According to r2SCAN, theta-tantalum(III) nitride (10-10) (Ta-terminated, with N beneath and, on the other side, N-terminated, with Ta beneath) has a mean surface energy of 3.08 J/m² and a mean tensile surface stress averaged over directions of 6.5 N/m. According to r2SCAN with HSE06 band edges, the point defect Mg_Pr in triclinic Pr5Si2O8(SeO3)3F (space group P-1, no. 2) (Wyckoff site 2i, x = 0.31, y = 0.92, z = 0.14) has a zero phonon line (electron capture at charge 0) of 4.19 eV, a relaxation energy (electron capture at charge 0) of 1.33 eV, a mean phonon energy (electron capture at charge 0) of 62 meV, a classical barrier to nonradiative capture (electron capture at charge 0) of 1.53 eV, an emission peak if radiative (electron capture at charge 0) of 2.86 eV and an emission width at 300 K (electron capture at charge 0) of 0.74 eV. At the r2SCAN with HSE06 band edges level, the point defect Al_Zn in orthorhombic CaZnO2 (space group Pna21, no. 33) (under the most favorable growth conditions for the defect) shows a formation energy with Fermi level at valence band top (charge +1) of -2.90 eV and a formation energy with Fermi level at valence band top (charge 0) of 0.87 eV. According to r2SCAN+rVV10, rhombohedral Ca2NiZn (space group R3m, no. 160) has an exfoliation energy of 50.5 meV/Å², an exfoliation energy of 184 meV/atom, a layer states at Fermi level of 0.49 per eV per atom, a layer work function of 3.05 eV and a layer thickness between outermost nuclei of 3.65 Å. According to r2SCAN, a nearest-neighbor H_i–V_Al pair in rhombohedral lanthanum aluminum oxide (remark: the host may rearrange around v_Al–H_i(+1); the host may rearrange around v_Al–H_i(0)) has a transition level above valence band (+1/0) of 0.14 eV. According to HSE06, Be on Ga's site next to Te on As's site in CuAu-I ordered InGaAs2 (space group P-4m2) (an ordered alloy) has a net spin moment (charge 0) of 0 μB. According to r2SCAN with HSE06 band edges, the point defect S_Bi in rhombohedral silver bismuth sulphide (space group R-3m, no. 166) (remark: further charges may be stable) has a unpaired electrons (charge 0) of 1 and a unpaired electrons (charge -1) of 0.00. At the r2SCAN level, orthorhombic TcP3 (space group Pnma, no. 62) shows a volume of 15.4 Å³/atom. At the HSE06 level, Sn on Ga's site next to a vacancy of Zn in InGaZnO4 (space group P2/m) (an ordered alloy) (remark: the host may rearrange around Sn_Ga–v_Zn(+2); a lower state of Sn_Ga–v_Zn(+2) may be missing) shows a net spin moment (charge +2) of 1 μB. According to r2SCAN with HSE06 band edges, interstitial Cu in cubic BaF2 (space group Fm-3m) has a zero phonon line (electron capture at charge +2) of 5.73 eV, a relaxation energy (electron capture at charge +2) of 2.07 eV, a mean phonon energy (electron capture at charge +2) of 47 meV, a lower bound on the Huang Rhys factor (electron capture at charge +2) of 43.7, a classical barrier to nonradiative capture (electron capture at charge +2) of 1.62 eV and an emission peak if radiative (electron capture at charge +2) of 3.66 eV. According to r2SCAN with HSE06 band edges, the point defect F_S in chalcopyrite copper thiogallate has a transition level above valence band (+1/-1) of 1.34 eV and a transition level below conduction band (+1/-1) of 0.80 eV. At the r2SCAN with HSE06 band edges level, the point defect Mg_Ga in orthorhombic ZnGaON (space group Pca21, no. 29) (remark: further charges may be stable) shows a transition level above valence band (0/-1) of 0.81 eV and a transition level below conduction band (0/-1) of 1.87 eV. According to r2SCAN+rVV10 with HSE06 band edges, the point defect V_Mg in monoclinic ordered MgTe0.5Se0.5 (space group Cm, no. 8) (site 2a: 0.23 0 0.74) has a zero phonon line (electron capture at charge -1) of 1.26 eV, a relaxation energy (electron capture at charge -1) of 0.39 eV, a mean phonon energy (electron capture at charge -1) of 27 meV, a lower bound on the Huang Rhys factor (electron capture at charge -1) of 14.2, a classical barrier to nonradiative capture (electron capture at charge -1) of 0.49 eV and an emission peak if radiative (electron capture at charge -1) of 0.87 eV. According to r2SCAN with HSE06 band edges, the point defect S_O in monoclinic zinc(II) oxalate (space group P21/c, no. 14) (4e site (0.2, 0.2, 0.82)) (remark: further charges may be stable) has a unpaired electrons (charge +1) of 1 and a unpaired electrons (charge 0) of 0.00. At the r2SCAN level, orthorhombic CaPdIn2 (100) (space group Cmcm, no. 63) (CaPdIn2-terminated, with CaPdIn2 beneath) shows a work function of 3.81 eV. At the r2SCAN level, monoclinic Ba8RhPtAu2 (010) (space group P2/m, no. 10) (terminated by half a plane of Ba2Rh, with Ba2Au beneath) shows an outer atoms move out from slab middle (Ba) of -0.10 Å and an outer atoms move out from slab middle (Rh) of -0.83 Å. According to r2SCAN, the (001) surface of Sr2Mn3As2O2 (space group I4/mmm) (ending in As over 2 Mn and, on the other side, ending in Sr over MnO2) has a mean surface energy of 1.29 J/m² and a mean tensile surface stress averaged over directions of 0.5 N/m. At the r2SCAN+rVV10 with HSE06 band edges level, the point defect V_H in orthorhombic C19H20O (space group Cmc21, no. 36) (site multiplicity 8, Wyckoff letter b, coordinates 0.09, 0.03, 0.13) shows a zero phonon line (electron capture at charge +1) of 3.31 eV, a relaxation energy (electron capture at charge +1) of 0.46 eV, a mean phonon energy (electron capture at charge +1) of 117 meV, a classical barrier to nonradiative capture (electron capture at charge +1) of 4.47 eV, an emission peak if radiative (electron capture at charge +1) of 2.86 eV and an emission width at 300 K (electron capture at charge +1) of 0.55 eV. At the r2SCAN with HSE06 band edges level, Ge on Zr's site in monoclinic ZrO2 (space group P21/c) (in the growth that favours it most) (remark: further charges may be stable) shows a formation energy with Fermi level in mid gap of 1.45 eV. According to r2SCAN with HSE06 band edges, the point defect Ga_Sn in cubic stannic sulfide (space group Fd-3m, no. 227) has a transition level above valence band (+1/0) of 0.57 eV, a transition level below conduction band (+1/0) of 1.50 eV, a transition level above valence band (0/-1) of 0.67 eV and a transition level below conduction band (0/-1) of 1.41 eV. At the r2SCAN level, rhombohedral perovskite lanthanum gallium oxide (10-11) (terminated by half a plane of LaO, with O beneath) shows an empty surface states below conduction bottom of 0.59 eV and a tensile surface stress averaged over directions of 0.5 N/m. According to r2SCAN, rhombohedral cadmium carbodiimide (01-12) (space group R-3m, no. 166) (N-terminated, with CdC beneath, from the bulk band edges) has an electron affinity of 2.48 eV. At the r2SCAN with HSE06 band edges level, N on O's site in GeSi2O6 (space group C2/c) (site 8f at 0.11 0.3 0.15) (remark: further charges may be stable) shows an emission width at 300 K (hole capture at charge -1) of 0.79 eV. At the r2SCAN level, tetragonal HfRh4Zn2Si (001) (space group P4/mmm, no. 123) (terminated by half a plane of ZnSi, with 2 Rh beneath) shows a tensile surface stress averaged over directions of 1.3 N/m.